According to r²SCAN + T-matrix and Boltzmann transport, Mo on Si's site in 4H-SiC in P63mc (4H polytype, quasi-cubic (k) Si site, charge +2, no free-carrier scattering, 1e20 defects/cm³, averaged over directions) (remark: this method missed its lab check on dopants that give free carriers; the defect's scattering is probably a little low) has a k$_L$ (T = 200 K) of 268 W/m-K, a k$_L$ (T = 400 K) of 124 W/m-K and a k$_L$ (T = 600 K) of 86.2 W/m-K.